DFT results

Q: What does r2SCAN meta-GGA give for CaGdThP<sub>3</sub>O<sub>12</sub> (No. 1)?
A: The volume is 11.9 Å³ per atom.

Q: What does r2SCAN meta-GGA give for Y<sub>5</sub>Si<sub>6</sub> (No. 65)?
A: The volume is 21.0 Å³ per atom.